compound; space group; theory; minimum eigenvalue of the electron-phonon resistivity tensor ρe-ph at room temperature [micro-ohm cm]; resistivity anisotropy ρ_max/ρ_min; ρph(77 K) from Ziman's formula with r2SCAN [micro-ohm cm]; phonon-limited temperature coefficient of resistivity α (r2SCAN, 300 K) [% per K]; Drude mean free time of electrons at room temperature from the r2SCAN functional [fs]; ħω_p (r²SCAN) [eV]
GaCa; #63; r²SCAN; 21.42; 4.40; 8.33; 0.35; 6.9; 4.19